Simulation summary

Within PBEsol, HfZr2C3 (P3m1) (+1.6% biaxial strain in the (0001) plane, other dimensions held) (remark: without LO-TO splitting) is found to have a top optical phonon of 640 cm⁻¹.